Calculated properties

When the etch step (*Si)GeH3 + H(g) → *Si• + GeH4(g) (H• breaking the last Ge-Si back bond, from the Ge side; once the site has reacted with 2 H2) on (100) surface of Si₀.₅Ge₀.₅ in the 2×1 reconstruction with one H at each end of every dimer (initial Ge coordination: H at 1.53, H at 1.53, H at 1.54, Si at 2.40 Å, bond broken: 2.40 Å, lateral cell area 1.22 nm²) is calculated with r2SCAN+rVV10 (remark: its k-points omit Γ, so the gap may be too wide; may include the relief of strain in an etched pit; one random arrangement of the alloy), the calculated gap between the highest occupied and lowest unoccupied levels of the thin slab, surface states included, after the step and loss of any gaseous product is 0.76 eV. We ran r2SCAN with semicore states on an O atom (bonded to 2 In and 2 Ga at 1.94 to 2.25 Å) in amorphous oxide of In and Ga in the atomic ratio 1:1 (pristine, quenched model 8) (remark: such values missed their lab check; a learned potential made the glass; the sign means little, as η is near 1) and found that its ¹⁷O quadrupolar coupling constant C_Q is 2.49 MHz. When an unsupported (100) film with a thickness of 0.88 nm, made of TaN (Fm3̄m) (thickness of 4 atomic planes) is calculated with PBEsol + non-self-consistent spin-orbit coupling on rescaled r2SCAN geometries, the Fermi-level DOS per atom is 0.447 states/(eV atom). When titanium at the gallium position in ordered Ga₀.₅Al₀.₅Sb (P4̄m2) (chemically ordered alloy, elemental reservoirs (Δμ_i = 0 for all species)) is calculated with HSE (remark: a hybrid suits this metal reservoir poorly; not checked against measurements), the ΔH_f (E_F = E_VBM + E_g/2) is 0.75 eV, the most stable charge state with the Fermi level at midgap is 0.00 e, the formation energy at the VBM for charge state 0 is 0.75 eV and the formation energy at the VBM for charge state -1 is 1.47 eV. We ran HSE06 on r2SCAN geometries on interstitial Ti at the perfect screw dislocation in Ge (Fd-3m) (Burgers vector 1/2⟨110⟩, line along ⟨110⟩, core structure: glide set, reconstructed with a double period, one defect per 16.1 Å of line) (remark: not checked against measurements; an electronic state is unsure) and found that its most stable charge state at the dislocation core with the Fermi level 48% of the way up the gap is -1 e, its stable q (bulk site, E_F 48% of the way from VBM to CBM) is 1 e, its charge transition level ε(0/-1) at the dislocation core, relative to the bulk VBM is 0.26 eV and its ε(+2/+1) − E_VBM in the bulk is 0.18 eV. When EtSH adsorbed on bare WC(0001), ending in W (molecular adsorption, coverage 1.14 nm⁻²) is calculated with rev-vdW-DF2 (remark: at best metastable, as a reacted form is lower in r2SCAN+rVV10), the shortest interfacial S-W bond, adsorbate S to substrate W is 2.44 Å. We ran r²SCAN on In interstitial in a-LaAlO₃ (charge state 0, averaged over the lowest-energy site in each cell) (remark: this method missed its lab check; a learned potential made the glass; charge or spin leaves the guest in some cells) and found that its nearest-neighbour distance from In is 2.25 Å. When SiBr₂(ads) → SiBr(ads) + Br(ads) on NbSi₂(101̄2) (Si termination, Si precoverage 15.6 nm⁻²) (cell cross-section 1.53 nm^2) is calculated with harmonic transition-state theory on r2SCAN+rVV10//rev-vdW-DF2 (remark: the same calculation in rev-vdW-DF2 missed its lab check on clean surfaces' barriers; the layer has a lower arrangement that the search missed; the surface itself rearranges; the layer is metastable), the log10 of the reaction probability per gas-surface collision at 300 °C is 0.0. We ran HSE on an O vacancy with one H 2.9 Å away (charge 0; as H on metal; the missing O was bonded to 3 In and 1 Zn; the metals nearest to the vacant site are In at 2.1 Å, In at 2.2 Å, Zn at 2.3 Å, In at 2.3 Å and In at 3.6 Å) in amorphous In-Ga-Zn-O (In:Ga:Zn = 4:1:1) (remark: not checked against measurements; a learned potential made the glass; it may ionize in a larger cell) and found that its energy of charge state q minus the mean energy of states q−1 and q+1 (q is never stable when positive) is 0.41 eV. When Si-H bond oxidation by peracetic acid (CH3CO3H) together with HF in water, with the SiH₂(SiH₃)-H cluster representing silicon (extra explicit H2O: 3, etchant: 1 M and preassociated, oxidation: single-step) is calculated with LC-ωPBE-D3(BJ)/SMD//B3LYP-D4 (remark: this method missed its lab check), the Gibbs energy of activation at 25 °C taken as the largest increase from the reactants or any preceding minimum is 156.2 kJ/mol and the log₁₀(k_TST/s⁻¹) per bond (25 °C, [preassociated etchant] = 1 M) is -14.6. We ran DD-r2SCAN on a defect pair of a nitrogen interstitial and titanium at the hafnium position in monoclinic HfO₂ (P2₁/c) (M_tot = 1 μ_B at q = -2, M_tot = 0 μ_B at q = -3, metastable state at q = -2) (remark: one charge is never the lowest (negative U); the same atoms are lower as another defect; the host also self-traps holes; such values missed their lab check) and found that its emission FWHM at 0 K for hole capture in charge state -3 is 0.53 eV. We ran PBEsol on rescaled r2SCAN geometries on an isolated [110] wire in vacuum, 0.96 nm in diameter, of RuSi (Pm3̄m) (24 atoms per unit cell, composition Ru₁₂Si₁₂, T = 300 K, transport along the wire axis) (remark: not checked against measurements) and found that its ballistic conductance at E − E_F = -0.2 eV is 7.22 G₀, its ballistic conductance at E − E_F = -0.1 eV is 7.08 G₀, its ballistic conductance at E − E_F = +0.1 eV is 6.48 G₀ and its ballistic conductance at E − E_F = +0.2 eV is 5.90 G₀. When the elementary step Al(CH₃)₃I(ads) + ZrI₃(ads) → Al(CH₃)₂I(ads) + Zr(CH₃)I₃(ads) on Al-terminated D0_23 ZrAl₃(110) is calculated with harmonic transition-state theory on r2SCAN+rVV10//rev-vdW-DF2 (remark: the same calculation in rev-vdW-DF2 missed its lab check on barriers; an adsorbate has partly split; the saddle is only one stage's, and another may be higher; the barrier may be too low, as DFT didn't follow the whole path; DFT didn't follow the whole path), the log10 of the forward rate constant in s⁻¹ at 200 °C, per site at unit coverages is 7.5, the log10 of the forward rate constant in s⁻¹ at 300 °C, per site at unit coverages is 8.1 and the log10 of the forward rate constant in s⁻¹ at 400 °C, per site at unit coverages is 8.6. We ran r2SCAN with semicore states on an O atom (bonded to 1 In and 3 Zn at 1.93 to 2.14 Å) in amorphous oxide of In and Zn in the atomic ratio 1:2 (pristine, quenched model 6) (remark: such values missed their lab check; a learned potential made the glass) and found that its ¹⁷O quadrupolar coupling constant C_Q is 2.25 MHz. When a defect pair of silicon at the boron position and carbon at the arsenic position in zinc-blende BAs (charge 0, C3v symmetry, local vibrational mode: the 7th highest of 9, 2-fold degenerate, in a phonon gap) is calculated with r²SCAN, the proportion of the vibrational mode's kinetic energy carried by an As neighbour 2.33 Å away from the Si of the defect (2nd greatest share of 3 such neighbours) is 0.04 and the kinetic energy distribution (KED) fraction for the 3rd most contributing of 3 As atoms located 2.33 Å from the defect Si is 0.04. We ran PBEsol on HSE06 geometries on Mn on Y's site in cubic Y2O3 (Ia-3) (charge +1, spin 3/2, on the Y site with 6 O at a mean 2.28 Å, about S6 symmetry) and found that its sum of Mn atomic spin populations is 2.87 electrons, its sum of O atomic spin populations is 0.10 electrons and its sum of Y atomic spin populations is 0.03 electrons. We ran LC-ωPBE-D3(BJ)/SMD//B3LYP-D4 on the Si-H bond of Si(SiH₃)(OH)₂-H, a cluster model of Si, cleaved in water by HF₂⁻ with NH₄⁺ (associative mechanism, 3 additional explicit waters, preformed etchant complex at 1 mol/L) (remark: this method missed its lab check; the change with temperature is unreliable) and found that its log₁₀(k_TST/s⁻¹) per bond (80 °C, [preassociated etchant] = 1 M) is 0.9. When a surface O atom (bonded to Ga, and to W of the adsorbate; 0.5 Å below the adsorbate-free surface's top heavy atom) beside the adsorbed product of the step O-H* + O-W(NtBu)2(NMe2)* → (O)2W(NtBu)2* + HNMe2 (earlier: W(NtBu)2(NMe2)2 binds at O-H and loses NMe2 as HNMe2) on am-InGaZnO₄ with a surface OH concentration of 6.9 per nm² (coverage 0.86 × 10¹⁴ cm⁻²) is calculated with HSE06 ΔSCF on r2SCAN+rVV10 geometries (remark: its lab check passed, but had no case like this; one small patch, and a learned potential made the glass; the surface is metastable, as it has a lower form; the product may have lower forms), the O 1s core-level binding energy (CLBE, from the surface's pre-adsorption vacuum level, aligned to one measured peak) is 535.51 eV and the ΔE_B(O 1s) relative to the substrate line is 0.97 eV. When a free-standing 0.59 nm diameter [100] nanowire of ZrSi2 (Cmcm) (6 atoms per repeat, as Zr2Si4) is calculated with PBEsol on rescaled r2SCAN geometries, the maximum atomic magnetic moment is 0.09 μ_B, the lowest site magnetic moment (largest moment taken as positive) is 0.01 μ_B and the summed site magnetic moments Σm_i per 6-atom cell is 0.26 μ_B. We ran DD-r2SCAN on a defect pair of titanium at the silicon position and sulfur at the carbon position in 4H-SiC (P6₃mc) (ground-state configuration in each charge state) (remark: not checked against measurements) and found that its (2+/+) CTL above the VBM is 2.04 eV, its pressure dependence of the (+2/+1) level above E_V, d(E_T − E_V)/dP is 9 meV/GPa and its pressure coefficient of E_C − ε(+2/+1) is -6 meV/GPa. We ran rev-vdW-DF2 on the balanced reaction W(C₆H₆)₂(g) + 18 CH₃CH₂OH(g) ⟶ W(s) + 12 CH₄(g) + 18 CH₃CHO(g) (remark: this method missed its lab check, putting depositions too far uphill) and found that its electronic energy of reaction is 0.65 eV, its ΔG_rxn (200 °C, each gas at 1 bar) is -9.75 eV, its ΔG_rxn (300 °C, each gas at 1 bar) is -11.49 eV and its ΔG_rxn (400 °C, each gas at 1 bar) is -13.23 eV. We ran r²SCAN on magnesium at the indium position in cubic In₂O₃ (charge -1, S6 symmetry, atom: the defect's Mg, with 6 O as neighbours) and found that its on-site force constant along the stiffest axis (all other atoms fixed) is 8.83 eV/Å², its on-site force constant along the intermediate principal axis (all other atoms fixed) is 8.81 eV/Å² and its on-site IFC (softest axis, other atoms fixed) is 6.08 eV/Å². When the Si(OH)₃-H + H₂SO₅ reaction (Si–H oxidation, aqueous) (3 additional explicit water molecules, 1 M preassociated etchant, stepwise oxidation) is calculated with LC-ωPBE-D3(BJ)/SMD//B3LYP-D4 (remark: this method missed its lab check), the Gibbs energy of activation at 25 °C taken as the largest increase from the reactants or any preceding minimum is 111.7 kJ/mol and the log₁₀(k_TST/s⁻¹) per bond (25 °C, [preassociated etchant] = 1 M) is -6.8. When (Si2O)≡Si• + S near the interface of HfO₂/SiO₂ on Si(001) (0.6 Å beneath the top (001) surface of Si in contact with SiO₂, interface 1) is calculated with HSE (remark: one site in one model; the passivant also bonds to other atoms; its rebonding leaves an atom further out short of a bond; this method missed its lab check), the isotropic hyperfine coupling constant A_iso of the 29Si nucleus with the most spin density, charge state 0 is -243.6 MHz. We ran r2SCAN+rVV10//rev-vdW-DF2 on the surface reaction Si₂H₆* + F* → SiH₃SiH₂* + HF* on an Mo/Si-terminated tetragonal MoSi₂(110) slab (remark: not checked against measurements; an adsorbate has partly split) and found that its reaction energy at infinite separation of the adsorbed species is 0.55 eV. When an N atom (bonded to 2 C and Hf, and to Ru of the surface; one of 3 alike) of intact adsorbed HfCp(NMe2)3 on Ru(0001) (clean surface) (coverage 0.99 × 10¹⁴ cm⁻²) is calculated with RPBE ΔSCF on r2SCAN+rVV10 geometries (remark: not checked against measurements), the core-level N 1s binding-energy shift (relative to N bonded to 2 C and Hf in gaseous HfCp(NMe2)3, a mean over 3 such atoms, after adding the adsorbate-free surface's work function) is 1.00 eV. We ran HSE06 on r2SCAN+rVV10 geometries on CuLaP₂Se₆ monolayer, CuInP₂S₆ structure type (P↑, relaxed from a polar initial configuration) (remark: not checked against measurements; another form is lower than the polar one) and found that its absolute Γ-point VBM position (referenced to the vacuum above) is -6.397 eV and its energy of the conduction band bottom at K with the top-side vacuum level set to zero is -3.926 eV. We ran r2SCAN+rVV10//rev-vdW-DF2 on the reaction Rh(cod)(Cp)* → Rh(Cp)* + cod* on Rh(211) precovered with 1.1 (Cp) per nm² (1.78 nm² cell, cod: 1,5-cyclooctadiene) (remark: the same calculation in rev-vdW-DF2 missed its lab check on clean surfaces' barriers; DFT didn't follow the whole path; the slab's lower magnetic state isn't used; the clean surface's value is doubtful) and found that its difference in gas-referenced transition-state energy between the covered and clean surfaces (covered − clean) is 0.65 eV. When a Cl atom (in Cl3MoO; bonded to Mo) of the adsorbed product of the step MoOCl4 → MoOCl3* + Cl* on Pt(111) (clean surface) (coverage 0.94 × 10¹⁴ cm⁻²) is calculated with PBEsol ΔSCF on r2SCAN+rVV10 geometries (remark: not checked against measurements; the program warned about the relaxation's electronic state; the product may have lower forms; a charge-transfer final state, so the main line may lie higher), the ΔBE(Cl 2p3/2) vs. Cl bonded to Mo in MoOCl₄(g) (adsorbate-free surface work function Φ added) is -2.25 eV. We ran r2SCAN with half a core hole on an O atom (neighbours Ga at 1.84 Å (which has 4 O), Ga at 1.86 Å (4 O), In at 2.27 Å (5 O)) in amorphous In-Ga-Zn-O (In:Ga:Zn = 2:2:1) (quenched structure 6, no defects, broadening of 1 eV, energy axis shifted so the ZnO peak matches experiment) (remark: not checked against measurements; a learned potential made the glass) and found that its oxygen K-edge photoabsorption cross section at peak 1 of 4 is 0.97 Mb, its absolute height of the 2nd of 4 peaks in the oxygen K-edge absorption spectrum is 1.03 Mb, its oxygen K-edge X-ray absorption cross section at peak 3 of 4 is 0.77 Mb and its cross section at the 4th of 4 maxima in the O K-edge XANES is 0.48 Mb. When an ordered monolayer of the thiol C12H26S (R-SH → RS* + ½ H2, R = dodecyl) on bare Pd(111) (3.81 molecules per nm², 1 per cell) is calculated with rev-vdW-DF2 (remark: this kind of calculation missed its lab check; r2SCAN+rVV10's magnetism here may be an artefact; such tilts were far too large), the chain tilt angle from the surface normal is 48 degrees. We ran PBEsol on r2SCAN geometries on gallium at the silicon position in CoSi₂ (Fm3̄m) (element-rich limits at μ_i = μ_i(pure element) or where a vacancy formation energy reaches zero, other compounds neglected) (remark: not checked against measurements) and found that its Ga impurity formation energy in the Co-rich limit, referenced to bulk Ga is -0.03 eV and its Ga impurity formation energy in the Si-rich limit, referenced to bulk Ga is 0.84 eV.